formula  system  theory  remark  optical permittivity perpendicular to c  optical permittivity along c
wurtzite GaN containing 33.3 at.% yttrium relative to total cations  (0001)-oriented film at -2% biaxial strain, single Ga32Y16N48 special quasirandom structure  DFT (r2SCAN)  the same calculation in r2SCAN+rVV10 missed its lab check  5.94  6.04
wz-GaN:Mg,Sn with 25% Mg and 25% Sn as percentages of all cation sites  zero stress, one Ga24Mg12Sn12N48 special quasirandom structure (SQS)  hybrid DFT (HSE06)  the same calculation in r2SCAN+rVV10 missed its lab check  5.33  5.50
wz-GaN:Sr,Ge with 12.5% Sr and 12.5% Ge as percentages of all cation sites  zero stress, one Ga36Sr6Ge6N48 special quasirandom structure (SQS)  DFT (r2SCAN)  the same calculation in r2SCAN+rVV10 missed its lab check  5.82  5.88
wz-Al0.67Sc0.33N:Zn,Si with 2.08% Zn and 2.08% Si as percentages of all cation sites  zero stress, one Al30Sc16SiZnN48 special quasirandom structure (SQS)  DFT (LDA)  the same calculation in r2SCAN+rVV10 missed its lab check  5.39  5.71
wurtzite GaN containing 8.33 at.% boron relative to total cations  (0001)-oriented film at +3% biaxial strain, single Ga44B4N48 special quasirandom structure  DFT (LDA)  the same calculation in r2SCAN+rVV10 missed its lab check  5.93  5.86
hafnium-doped wurtzite AlN (6.25% of the cation sites) with 2.08% compensating cation vacancies  (0001)-oriented film at +3% biaxial strain, single Al44Hf3N48 special quasirandom structure  r2SCAN+rVV10  this method missed its lab check  4.47  4.64
wurtzite Zn0.67Mg0.33O with Ca on 8.33% of the cation sites  stress-free, one quasi-random Zn28Mg16Ca4O48 cell  r2SCAN+rVV10  this method missed its lab check  3.59  3.64
wz-Al0.67Sc0.33N:Ca,Ti with 4.17% Ca and 4.17% Ti as percentages of all cation sites  zero stress, one Al28Sc16Ti2Ca2N48 special quasirandom structure (SQS)  r2SCAN+rVV10  this method missed its lab check  5.19  5.46
wz-GaN:Mg,W with 6.25% Mg and 2.08% W as percentages of all cation sites  zero stress, one Ga44Mg3WN48 special quasirandom structure (SQS)  DFT (LDA)  the same calculation in r2SCAN+rVV10 missed its lab check  5.80  6.05
wurtzite GaN with Sc on 8.33% of the cation sites  (0001) film at -2% biaxial strain, one quasi-random Ga44Sc4N48 cell  DFT (r2SCAN)  the same calculation in r2SCAN+rVV10 missed its lab check  5.36  5.65
wurtzite Al0.75Sc0.25N with Y on 2.08% of the cation sites  stress-free, one quasi-random Al35Sc12YN48 cell  hybrid DFT (HSE06)  the same calculation in r2SCAN+rVV10 missed its lab check  4.65  4.84
wz-AlN:Ca,Ti with 16.7% Ca and 16.7% Ti as percentages of all cation sites  (0001)-oriented film at 0% biaxial strain, single Al32Ca8Ti8N48 special quasirandom structure  DFT (r2SCAN)  the same calculation in r2SCAN+rVV10 missed its lab check  5.14  5.33
wurtzite Al0.75Sc0.25N containing 16.7 at.% gadolinium relative to total cations  zero stress, one Al28Sc12Gd8N48 special quasirandom structure (SQS)  r2SCAN+rVV10  this method missed its lab check  5.37  5.53
wurtzite Ga0.75Sc0.25N containing 16.7 at.% gadolinium relative to total cations  zero stress, one Ga28Sc12Gd8N48 special quasirandom structure (SQS)  hybrid DFT (HSE06)  the same calculation in r2SCAN+rVV10 missed its lab check  5.62  5.74
wurtzite ZnO with La on 8.33% of the cation sites and compensating vacancies on 4.17% of the cation sites  stress-free, one quasi-random Zn42La4O48 cell  r2SCAN+rVV10  this method missed its lab check  4.26  4.37
wurtzite Al0.75Sc0.25N with Be on 8.33% of the cation sites and O on 8.33% of the anion sites  zero stress, one Al32Sc12Be4N44O4 special quasirandom structure (SQS)  r2SCAN+rVV10  this method missed its lab check  4.64  4.88